First-principles data

Crystal & Case & Functional & Remark & Result \\
\hline
pristine C54 TiSi2(001) & C atom (bonded to 3 H and C; 2.9 Å above the adsorbate-free surface's top heavy atom) of intact adsorbed acetone, coverage 0.64 per nm² & RPBE ΔSCF on r2SCAN+rVV10 geometries & its lab check passed, but had no case like this; the thin slab distorts; the surface is metastable, as it has a lower form & C 1s BE (vs. EF, one-point calibration to experiment) 285.06 eV \\
dehydrated amorphous SiO2 surface exposing strained silicon atoms and bearing 1.4 free OH groups per square nanometer & C atom (in C5HF6O2; bonded to 3 F and C; C-F 1.33 to 1.35 Å, C-C 1.55 Å) of reacted hexafluoroacetylacetone (enol) (split into C5HF6O2 (on Si) and H (on O)), coverage 0.69 per nm² & r2SCAN ΔSCF on r2SCAN+rVV10 geometries & its lab check passed, but had no case like this; one small patch, and a learned potential made the glass; the surface is metastable, as it has a lower form; other products may be lower & C 1s binding energy (referenced to the vacuum level of the adsorbate-free surface, calibrated to one measured line) 298.00 eV \\
W(110) (clean surface) & C atom (in C2H5; bonded to 3 H and C, and to W of the surface; one of 2 alike) of reacted AlEt3 (split into C2H5Al (on W) and 2 × C2H5 (on W)), coverage 0.88 per nm² & r2SCAN ΔSCF on r2SCAN+rVV10 geometries & its lab check passed, but had no case like this; other products may be lower & C 1s BE (vs. EF, one-point calibration to experiment) 285.34 eV \\
(0001) face of ruthenium with 25% of its hcp hollows filled by oxygen in a 2×2 superstructure & C atom (bonded to 2 H and 2 C; one of 4 alike) of intact adsorbed HexSH, coverage 0.99 per nm² & r2SCAN ΔSCF on r2SCAN+rVV10 geometries & its lab check passed, but had no case like this; the hole is probably overscreened in this small cell & C 1s BE (vs. EF, one-point calibration to experiment) 284.82 eV \\
Mo(110) (clean surface) & C atom (in C10H9ClHf; bonded to H, 2 C and Hf; one of 7 alike) of reacted HfCp2Cl2 (split into C10H9ClHf (on Mo), H (on Mo) and Cl (on Mo)), coverage 0.89 per nm² & PBEsol ΔSCF on r2SCAN+rVV10 geometries & its lab check passed, but had no case like this; other products may be lower & C 1s BE (vs. EF, one-point calibration to experiment) 285.05 eV \\
bare RuAl(110) surface & C atom (bonded to 3 C and Ru) of intact adsorbed Ru(EtCp)2, coverage 1.00 per nm² & RPBE ΔSCF on r2SCAN+rVV10 geometries & its lab check passed, but had no case like this; partly dissociated, with a bond stretched by over 18%; at best metastable, as a reacted form is lower & C 1s BE (vs. EF, one-point calibration to experiment) 284.61 eV \\
adsorbate-free Si(100) with buckled Si-Si dimers in a p(2×2) arrangement & C atom (in C2H5; bonded to 3 H and C) of reacted AlEt3 (split into C4H10Al (on Si) and C2H5 (on Si)), coverage 0.85 per nm² & HSE06 ΔSCF on r2SCAN+rVV10 geometries & its lab check passed, but had no case like this; other products may be lower & C 1s binding energy (referenced to the vacuum level of the adsorbate-free surface, calibrated to one measured line) 289.58 eV \\
bare NiAl(110) & C atom (in C2H6In; bonded to 3 H and In; one of 2 alike) of reacted InMe3 (split into C2H6In (on Al and Ni) and CH3 (on Al and Ni)), coverage 1.08 per nm² & PBEsol ΔSCF on r2SCAN+rVV10 geometries & its lab check passed, but had no case like this; other products may be lower & C 1s BE (vs. EF, one-point calibration to experiment) 283.28 eV \\
Ir(111) (clean surface) & C atom (in C14H17Ru; bonded to 3 H and C; 3.3 Å above the adsorbate-free surface's top heavy atom) of reacted Ru(EtCp)2 (split into C14H17Ru (on Ir) and H (on Ir)), coverage 0.98 per nm² & r2SCAN ΔSCF on r2SCAN+rVV10 geometries & its lab check passed, but had no case like this; other products may be lower & C 1s BE (vs. EF, one-point calibration to experiment) 284.30 eV \\
amorphous Al2O3 with 7.2 F per nm² & C atom (bonded to 3 H and C; one of 2 alike) of intact adsorbed iPrOH, coverage 0.90 per nm² & HSE06 ΔSCF on r2SCAN+rVV10 geometries & its lab check passed, but had no case like this; one small patch, and a learned potential made the glass; the surface is metastable, as it has a lower form & C 1s binding energy (referenced to the vacuum level of the adsorbate-free surface, calibrated to one measured line) 291.55 eV \\
amorphous HfO2 surface at a coverage of 6.7 F atoms per nm² & C atom (bonded to H and 2 C; one of 5 alike) of intact adsorbed aniline, coverage 0.84 per nm² & PBEsol ΔSCF on r2SCAN+rVV10 geometries & its lab check passed, but had no case like this; one small patch, and a learned potential made the glass; the surface is metastable, as it has a lower form & C 1s binding energy (referenced to the vacuum level of the adsorbate-free surface, calibrated to one measured line) 290.71 eV \\
TiN(111), with a full layer of O in the places of the next N, and H on one O in three & C atom (bonded to 3 H and In; one of 3 alike) of intact adsorbed InMe3, coverage 1.08 per nm² & r2SCAN ΔSCF on r2SCAN+rVV10 geometries & its lab check passed, but had no case like this; an idealized termination; the hole is probably overscreened in this small cell & C 1s BE (vs. EF, one-point calibration to experiment) 284.05 eV \\